Calculated properties

With r2SCAN+rVV10, we obtain for a supported Mn_5 cluster on a single layer of MoTe$_{2}$ (putative global minimum, unreacted with the surface) (remark: this method missed its lab check; rests on an intact structure that is metastable against reacting with the surface) a cluster binding energy per atom with respect to atoms in vacuum (> 0 if bound) of 1.66 eV and a binding energy relative to separate adsorbed clusters of 3 and 2 atoms (positive if bound) of 0.67 eV.
Calculations on a supported Nb_4 cluster on a single layer of WS$_{2}$ (putative global minimum, unreacted with the surface) with HSE06+D3(BJ)//r2SCAN+rVV10 (remark: the same calculation in r2SCAN+rVV10 missed its lab check) yield a cluster binding energy per atom with respect to atoms in vacuum (> 0 if bound) of 4.15 eV and a binding energy relative to separate adsorbed clusters of 2 and 2 atoms (positive if bound) of 3.48 eV.
With DFT-PBEsol, we obtain for Nb6 cluster adsorbed on the bare theta-TaN(0001) surface with Ta termination (putative global minimum, unreacted with the surface) (remark: the same calculation in r2SCAN+rVV10 missed its lab check; a larger cell may hold a lower, longer shape; the program warned about an electronic state) a cluster binding energy per atom with respect to atoms in vacuum (> 0 if bound) of 7.35 eV.
Calculations on niobium cluster (n = 2) on a bare GaN(10$\bar{1}$0) substrate (putative global minimum, unreacted with the surface) with DFT-PBEsol (remark: the same calculation in r2SCAN+rVV10 missed its lab check; rests on an intact structure that is metastable against reacting with the surface; the program warned about an electronic state) yield a cluster binding energy per atom with respect to atoms in vacuum (> 0 if bound) of 5.55 eV.
With r2SCAN+rVV10, we obtain for a cluster of 4 Sn atoms on pristine, unpassivated wurtzite ZnO(10$\bar{1}$0) (putative global minimum, unreacted with the surface) (remark: this method missed its lab check) a cluster binding energy per atom with respect to atoms in vacuum (> 0 if bound) of 3.25 eV and a binding energy relative to separate adsorbed clusters of 2 and 2 atoms (positive if bound) of 1.27 eV.
With r2SCAN+rVV10, we obtain for an antimony cluster of 5 atoms on Ru(0001) precovered with a complete H layer in fcc threefold hollows (putative global minimum, unreacted with the surface) (remark: this method missed its lab check; a larger cell may hold a lower, longer shape) a cluster binding energy per atom with respect to atoms in vacuum (> 0 if bound) of 3.19 eV and a binding energy relative to separate adsorbed clusters of 3 and 2 atoms (positive if bound) of -0.61 eV.
Calculations on 5-atom Nb cluster on α-SiO$_{2}$(101) (cristobalite) with a surface F density of 4.9 nm⁻² (putative global minimum, unreacted with the surface) with rev-vdW-DF2 (remark: the same calculation in r2SCAN+rVV10 missed its lab check; rests on an intact structure that is metastable against reacting with the surface; the program warned about an electronic state) yield a cluster binding energy per atom with respect to atoms in vacuum (> 0 if bound) of 4.56 eV.
With rev-vdW-DF2, we obtain for Pt_6/β-Si$_{3}$N$_{4}$(10$\bar{1}$0), NH$_{2}$ density 4.5 nm⁻², NH density 4.5 nm⁻² (putative global minimum, unreacted with the surface) (remark: the same calculation in r2SCAN+rVV10 missed its lab check; a lower flat form between the capping groups may have been missed; rests on an intact structure that is metastable against reacting with the surface; the program warned about an electronic state; the flat form isn't level) a cluster binding energy per atom with respect to atoms in vacuum (> 0 if bound) of 4.30 eV.
Calculations on adsorbed Mn cluster of size n = 3 on Ti(0001) (putative global minimum, unreacted with the surface) with DFT-PBEsol (remark: the same calculation in r2SCAN+rVV10 missed its lab check; rests on an intact structure that is metastable against reacting with the surface; the program warned about an electronic state; the slab's magnetism may be an artefact; its magnetic state differs between methods) yield a cluster binding energy per atom with respect to atoms in vacuum (> 0 if bound) of 3.96 eV.
With rev-vdW-DF2, we obtain for a 4-atom Bi cluster on 4H-SiC(0001), with one H on each top Si atom (lowest form found, unreacted with the surface) (remark: the same calculation in r2SCAN+rVV10 missed its lab check) a cluster binding energy per atom with respect to atoms in vacuum (> 0 if bound) of 2.35 eV and a binding energy relative to separate adsorbed clusters of 2 and 2 atoms (positive if bound) of 3.00 eV.